Q: What does DFT (r2SCAN) give for MnNi4Al [Cmcm]?
A: The net spin moment is 0.85 μ_B/atom.

Task: estimate the DFT (r2SCAN) result for SrAlSbTe4 [Imma].
Answer: ΔE_f -0.68 eV atom⁻¹

Task: estimate the DFT (r2SCAN) result for (C4H8O2)(Cl2) [C2/m].
Answer: ΔE_f -0.31 eV atom⁻¹

Q: What does hybrid DFT (HSE06) give for NaZnAs [P-6m2]?
A: The computed minimum direct band gap is 0.98 eV, the ρ is 3.92 g/cm³ and the E_compound − E_competing phases is 51 meV atom⁻¹.

Task: estimate the DD-r2SCANH with spin-orbit coupling result for Cu3ScS3 [P-31m].
Answer: DD-r²SCANH direct–fundamental gap difference E_g,dir − E_g 0.13 eV

Q: What does DFT-PBE give for Ce3B2N4 [Immm]?
A: The modulus of elasticity in shear is 95.8 GPa and the elastic modulus is 237 GPa.

Q: What does r2SCAN+rVV10 give for KCoO2 [Cmcm]?
A: The modulus of elasticity in shear is 21 GPa and the elastic modulus is 53 GPa.

Q: What does r2SCAN+U give for RbMn3O6 [C2/m]?
A: The ΔE_f is -1.97 eV atom⁻¹.

Task: estimate the DFT (r2SCAN) result for Sc2Pd2Pb [P4/mbm].
Answer: modulus of elasticity in shear 34 GPa and elastic modulus 91 GPa

Task: estimate the DFT-PBE result for SiN [Cmc2_1].
Answer: mean atomic volume 12.9 Å^3/atom

Task: estimate the r2SCAN+rVV10 result for Tl3Au4Te3 [P2_1/m].
Answer: ΔE_f -0.17 eV atom⁻¹

Task: estimate the DFT (r2SCAN) result for CaYAlO4 [I4mm].
Answer: ΔE_f -3.50 eV atom⁻¹

Task: estimate the DFT (r2SCAN) result for PbOsF6 [P-1].
Answer: ΔE_f -2.13 eV atom⁻¹

Q: What does DFT-PBE give for NaYI2Br2 [P2/m]?
A: The ρ is 2.68 g/cm³, the E_compound − E_competing phases is 24 meV atom⁻¹ and the cohesion energy is 3.36 eV atom⁻¹.

Q: What does DFT-PBE give for orthorhombic OsB2 [Pmmn]?
A: The ρ is 12.70 g/cm³, the E_compound − E_competing phases is -2 meV atom⁻¹, the cohesion energy is 7.18 eV atom⁻¹ and the DOS at E_F is 0.20 per eV per atom.
In the lab, it shows a density of 12.83 g/cm³ (orthorhombic, theoretical density).

Q: What does r2SCANh give for Fe9NbO16 [P3m1]?
A: The computed minimum direct band gap is 2.55 eV and the ρ is 5.01 g/cm³.

Task: estimate the r2SCAN+U result for K3Co4O8 [P4mm].
Answer: net spin moment 0.01 μ_B/atom

Task: estimate the DFT (r2SCAN) result for CeRu2B2 [I4/mmm].
Answer: computed electronic band gap 0.00 eV

Task: estimate the a learned potential, which relaxed it where DFT didn't result for SmHg2Ga2 [I4/mmm].
Answer: MLIP-optimized volume 21.20 Å^3/atom, formation energy after relaxation with a machine-learned potential only -0.464 eV atom⁻¹ and energy above the hull after geometry optimization with a machine-learning force field alone 14 meV atom⁻¹

Task: estimate the a test of r2SCAN+U's magnetic order (no splitting calculated) result for CuCrO(AsO4) [C2/c].
Answer: mean AM spin splitting at the HSE06 level 0.000 eV

Task: estimate the DFT-PBE result for Ba2OTe2 [Immm].
Answer: ρ 5.38 g/cm³, E_compound − E_competing phases 305 meV atom⁻¹, cohesion energy 3.89 eV atom⁻¹ and DOS at E_F 0.49 per eV per atom

Q: What does DFT (r2SCAN) give for Ba6V2W2O17 [R-3m]?
A: The mean atomic volume is 15.4 Å^3/atom.

Q: What does DFT (r2SCAN) give for Ni2CdB2 [Cmmm]?
A: The mean atomic volume is 10.2 Å^3/atom.

Task: estimate the DFT-PBE result for Zr4CuHg3 [I4/mmm].
Answer: ΔE_f -0.14 eV atom⁻¹

Task: estimate the DFT-PBE result for Sc4Ti2GeSi3 [Amm2].
Answer: maximum local magnetic moment 0.71 Bohr magnetons, magnetisation μ_0M 0.00 T, absolute spin polarisation at the Fermi level 0.0 % and ferromagnetic stabilization energy relative to the lowest competing magnetic order -4 meV per magnetic atom

Q: What does DFT (r2SCAN) give for EuTiN2 [Pmmn]?
A: The net spin moment is 1.74 μ_B/atom.

Q: What does DFT (r2SCAN) give for LiSc2Ga3 [P6_3/mmc]?
A: The net spin moment is 0.03 μ_B/atom.

Task: estimate the r2SCAN+rVV10 result for K2ClF [R-3m].
Answer: mean atomic volume 23.7 Å^3/atom

Task: estimate the r2SCAN+rVV10 result for Tl3AgTe2 [P2_1/m].
Answer: ρ 8.86 g/cm³, E_compound − E_competing phases 7 meV atom⁻¹ and cohesion energy 2.83 eV atom⁻¹

Task: estimate the DFT (r2SCAN) result for Sr2MnO3Cl [P4/nmm] (remark: the magnetic order is undecided).
Answer: maximum local magnetic moment 3.26 Bohr magnetons, magnetisation μ_0M 0.42 T, absolute spin polarisation at the Fermi level 100 % and ferromagnetic stabilization energy relative to the lowest competing magnetic order 0.0 meV per magnetic atom

Task: estimate the DFT (r2SCAN) result for Pr2ZrTiAs2 [P-4m2].
Answer: ρ 6.79 g/cm³, E_compound − E_competing phases 79 meV atom⁻¹ and DOS at E_F 0.37 per eV per atom

Task: estimate the G₀W₀@r2SCAN (with r2SCAN's spin-orbit coupling added) result for LuMg2TaN4 [C2].
Answer: computed smallest direct gap from G0W0 with spin-orbit coupling 2.32 eV and smallest vertical gap minus band gap by single-shot GW including spin-orbit effects 0.82 eV